Calculated properties

* Al3 Ga3 Y2 (#166): r²SCAN volume-normalized absorption cross section of a small nanosphere in water (400–700 nm) 11 μm²/μm³, volume-normalized absorption cross section of a small nanosphere in water (700–1350 nm) 3.3 μm²/μm³
* BaCa2Zn2Sn2 (R-3m): r²SCAN volume-normalized absorption cross section of a small nanosphere in water (400–700 nm) 11 μm²/μm³, volume-normalized absorption cross section of a small nanosphere in water (700–1350 nm) 3.0 μm²/μm³
* Al1 Mn1 Pt1 (#194): r²SCAN volume-normalized absorption cross section of a small nanosphere in water (400–700 nm) 21 μm²/μm³, volume-normalized absorption cross section of a small nanosphere in water (700–1350 nm) 6.7 μm²/μm³
* Al2 Ga3 Zn3 (#2): r²SCAN volume-normalized absorption cross section of a small nanosphere in water (400–700 nm) 3.8 μm²/μm³, volume-normalized absorption cross section of a small nanosphere in water (700–1350 nm) 1.3 μm²/μm³
* La2PdPt4Sn3 (P-4m2): r²SCAN volume-normalized absorption cross section of a small nanosphere in water (400–700 nm) 22 μm²/μm³, volume-normalized absorption cross section of a small nanosphere in water (700–1350 nm) 7.1 μm²/μm³
* Cu1 Nb2 Zn1 (#123): r²SCAN volume-normalized absorption cross section of a small nanosphere in water (400–700 nm) 12 μm²/μm³, volume-normalized absorption cross section of a small nanosphere in water (700–1350 nm) 5.8 μm²/μm³
* Ga1 Ge1 Y1 (#156): r²SCAN volume-normalized absorption cross section of a small nanosphere in water (400–700 nm) 12 μm²/μm³, volume-normalized absorption cross section of a small nanosphere in water (700–1350 nm) 5.3 μm²/μm³
* Pt2 Rh3 Y8 (#65): r²SCAN volume-normalized absorption cross section of a small nanosphere in water (400–700 nm) 25 μm²/μm³, volume-normalized absorption cross section of a small nanosphere in water (700–1350 nm) 6.8 μm²/μm³
* C15 UOs$_2$: r²SCAN volume-normalized absorption cross section of a small nanosphere in water (400–700 nm) 10 μm²/μm³, volume-normalized absorption cross section of a small nanosphere in water (700–1350 nm) 2.7 μm²/μm³
* Pt2 Rh1 Y3 Zn3 (#189): r²SCAN volume-normalized absorption cross section of a small nanosphere in water (400–700 nm) 20 μm²/μm³, volume-normalized absorption cross section of a small nanosphere in water (700–1350 nm) 5.1 μm²/μm³
* Ga6 N1 Ta10 (#162): r²SCAN volume-normalized absorption cross section of a small nanosphere in water (400–700 nm) 12 μm²/μm³, volume-normalized absorption cross section of a small nanosphere in water (700–1350 nm) 4.6 μm²/μm³
* La2 Pd3 Rh1 Sn2 (#156): r²SCAN volume-normalized absorption cross section of a small nanosphere in water (400–700 nm) 22 μm²/μm³, volume-normalized absorption cross section of a small nanosphere in water (700–1350 nm) 9.1 μm²/μm³
* Mo1 Ru5 Ti6 (#71): r²SCAN volume-normalized absorption cross section of a small nanosphere in water (400–700 nm) 7.5 μm²/μm³, volume-normalized absorption cross section of a small nanosphere in water (700–1350 nm) 4.0 μm²/μm³
* Ca3 Ge4 Ni4 (#217): r²SCAN volume-normalized absorption cross section of a small nanosphere in water (400–700 nm) 19 μm²/μm³, volume-normalized absorption cross section of a small nanosphere in water (700–1350 nm) 5.3 μm²/μm³
* Co3AuAl4 (P4/mmm): r²SCAN volume-normalized absorption cross section of a small nanosphere in water (400–700 nm) 15 μm²/μm³, volume-normalized absorption cross section of a small nanosphere in water (700–1350 nm) 11 μm²/μm³
* NiCu5Zn (Cm): r²SCAN volume-normalized absorption cross section of a small nanosphere in water (400–700 nm) 21 μm²/μm³, volume-normalized absorption cross section of a small nanosphere in water (700–1350 nm) 4.1 μm²/μm³
* Ga1 La1 Ni1 P1 Rh1 (#129): r²SCAN volume-normalized absorption cross section of a small nanosphere in water (400–700 nm) 20 μm²/μm³, volume-normalized absorption cross section of a small nanosphere in water (700–1350 nm) 7.3 μm²/μm³
* La3 P4 Y1 (#65): r2SCAN+rVV10 volume-normalized absorption cross section of a small nanosphere in water (400–700 nm) 11 μm²/μm³, volume-normalized absorption cross section of a small nanosphere in water (700–1350 nm) 4.7 μm²/μm³
* Ca1 Co1 Mn1 P2 (#119): r²SCAN volume-normalized absorption cross section of a small nanosphere in water (400–700 nm) 18 μm²/μm³, volume-normalized absorption cross section of a small nanosphere in water (700–1350 nm) 6.9 μm²/μm³
* V2CoRh (P4/mmm): r²SCAN volume-normalized absorption cross section of a small nanosphere in water (400–700 nm) 8.5 μm²/μm³, volume-normalized absorption cross section of a small nanosphere in water (700–1350 nm) 3.1 μm²/μm³
* K2TlAs (Pbcm): r2SCAN+rVV10 volume-normalized absorption cross section of a small nanosphere in water (400–700 nm) 10 μm²/μm³, volume-normalized absorption cross section of a small nanosphere in water (700–1350 nm) 3.4 μm²/μm³
* Fe (R-3m): r²SCAN volume-normalized absorption cross section of a small nanosphere in water (400–700 nm) 15 μm²/μm³, volume-normalized absorption cross section of a small nanosphere in water (700–1350 nm) 5.9 μm²/μm³
* Ce2 O4 Pu1 Te1 (#123): r2SCAN+U volume-normalized absorption cross section of a small nanosphere in water (400–700 nm) 4.9 μm²/μm³, volume-normalized absorption cross section of a small nanosphere in water (700–1350 nm) 0.64 μm²/μm³
* Co2 Nb1 Rh1 (#123): r²SCAN volume-normalized absorption cross section of a small nanosphere in water (400–700 nm) 6.3 μm²/μm³, volume-normalized absorption cross section of a small nanosphere in water (700–1350 nm) 1.9 μm²/μm³
* Cu6 Ga1 Ni1 (#139): r²SCAN volume-normalized absorption cross section of a small nanosphere in water (400–700 nm) 23 μm²/μm³, volume-normalized absorption cross section of a small nanosphere in water (700–1350 nm) 3.5 μm²/μm³
* La2NiGe (Pnma): r²SCAN volume-normalized absorption cross section of a small nanosphere in water (400–700 nm) 16 μm²/μm³, volume-normalized absorption cross section of a small nanosphere in water (700–1350 nm) 5.1 μm²/μm³
* La6Ge2SiTe3 (C2/m): r2SCAN+rVV10 volume-normalized absorption cross section of a small nanosphere in water (400–700 nm) 13 μm²/μm³, volume-normalized absorption cross section of a small nanosphere in water (700–1350 nm) 6.4 μm²/μm³
* Al2 Au1 Mo1 (#123): r²SCAN volume-normalized absorption cross section of a small nanosphere in water (400–700 nm) 13 μm²/μm³, volume-normalized absorption cross section of a small nanosphere in water (700–1350 nm) 6.0 μm²/μm³
* Zr3TiSb2P2 (P3m1): r²SCAN volume-normalized absorption cross section of a small nanosphere in water (400–700 nm) 12 μm²/μm³, volume-normalized absorption cross section of a small nanosphere in water (700–1350 nm) 5.8 μm²/μm³
* La2Au3ZnSn4 (P-4m2): r²SCAN volume-normalized absorption cross section of a small nanosphere in water (400–700 nm) 13 μm²/μm³, volume-normalized absorption cross section of a small nanosphere in water (700–1350 nm) 5.0 μm²/μm³
* tellurium (#12): r2SCAN+rVV10 volume-normalized absorption cross section of a small nanosphere in water (400–700 nm) 4.5 μm²/μm³, volume-normalized absorption cross section of a small nanosphere in water (700–1350 nm) 0.77 μm²/μm³
* Ga2 Ni6 Sm3 (#229): r²SCAN volume-normalized absorption cross section of a small nanosphere in water (400–700 nm) 18 μm²/μm³, volume-normalized absorption cross section of a small nanosphere in water (700–1350 nm) 3.6 μm²/μm³